Calculated properties

Mg3ZnTe4 (Cm) by GW (G0W0@HSE06) -> calculated bandgap 3.2 eV
MgV5Ru6, (001) film, about 13 Å thick ({110} on the underlying cubic axes), with Os for the outermost Ru by rev-vdW-DF2 -> calculated bandgap 0.0 eV
(1 0 0) orthorhombic mercury zinc telluride Hg3Zn2Te5 surface (Imm2, orthorhombic), t_film = 8.9 Å by HSE12s -> calculated bandgap 1.7 eV
tetragonal CsMgBi intermetallic (P4/nmm, tetragonal), (1 0 0)-oriented surface, t_film = 10.0 Å by HSE06 -> calculated bandgap 1.0 eV
(0 0 1) monoclinic germanium ditelluride surface (C2/c, monoclinic), t_film = 20.1 Å by r2SCAN+D3(BJ)-ATM+SOC -> calculated bandgap 0.3 eV; vs measured: GeTe2 (phase not stated): optical gap 0.81 eV (film, annealed at 120 °C, partly crystallised, Tauc plot)
(0 0 1) monoclinic lithium thallium mercury telluride LiTlHgTe2 surface (C2/m, monoclinic), t_film = 9.1 Å by r²SCAN -> calculated bandgap 1.5 eV
(1 0 0) stannite copper cadmium germanium sulfide surface, t_film = 13.6 Å by HSE12s -> calculated bandgap 1.6 eV; vs measured: bulk Cu2CdGeS4 (orthorhombic, Pmn21): band gap 2.05 eV
zinc tin oxide ZnSn3O4, 2D form by HSEsol -> calculated bandgap 1.5 eV
FeWO4Cl (P4/nmm), sheet, 2 layers by HISS (remark: not the ground state) -> calculated bandgap 3.8 eV
(1 0 1) tetragonal FePdOTe surface (P4/nmm, tetragonal), t_film = 10.5 Å by HSE06 -> calculated bandgap 0.0 eV
orthorhombic PtAuGa2 intermetallic (Pmc21, orthorhombic) by WC -> calculated bandgap 0.0 eV
orthorhombic HgCdAsBr (Pmma, orthorhombic), 2D form, 1-layer by HISS+SOC -> calculated bandgap 2.6 eV
scandium ruthenium silicide Sc4Ru3Si, (110)-oriented film, approximately 9 Å thick, indexed in the ordered unit cell, with Ni on the outermost Ru sites by HSE06 -> calculated bandgap 0.0 eV
(1 0 0) tetragonal palladium copper phosphide Pd7CuP2 surface (I4/mmm, tetragonal), t_film = 5.8 Å by PBEsol -> calculated bandgap 0.0 eV
monoclinic PtVSSe3 (Cm, monoclinic), 2D form, 1-layer by HSE12s -> calculated bandgap 1.0 eV
orthorhombic thallium iron bromide TlFeBr3 (Pnma, orthorhombic) by HSE06 (remark: doubtful) -> calculated bandgap 2.8 eV
(0 1 0) monoclinic Y6BSe3S2 surface (C2/m, monoclinic), t_film = 11.7 Å by HSE06 -> calculated bandgap 0.0 eV
monoclinic yttrium gallium aluminum nitride Y3GaAl3N7 (Cm, monoclinic) by PBEsol -> calculated bandgap 2.0 eV
(1 0 0) η-uranium trioxide surface, t_film = 10.4 Å by HSE06 -> calculated bandgap 3.7 eV; vs measured: bulk UO3 (phase not stated): band gap 2.3 eV
(11-20) rhombohedral vanadium zinc nitride V2ZnN surface (R-3m, rhombohedral), t_film = 7.1 Å by r²SCAN -> calculated bandgap 0.0 eV
trigonal francium silver tin chloride FrAgSnCl6 (P312, trigonal) by r2SCAN+SOC -> calculated bandgap 2.2 eV
TaWMo2 (P4/mmm), (110) surface, 9.0 Å film by HSE06 -> calculated bandgap 0.0 eV
Y2Ge2O7 (P43212) by DD-RSH-CAM -> calculated bandgap 7.7 eV
monoclinic hafnium zirconium tantalum selenide HfZrTa2Se8 (C2/m, monoclinic) by optB88-vdW -> calculated bandgap 0.0 eV